Calculated properties

PBEsol gives CsRbSe in P4/nmm an average electron effective mass of 0.27 mₑ.
HSE06 gives Br$_{6}$HfMn in R$\bar{3}$, No. 148 an average electron effective mass of 0.88 mₑ.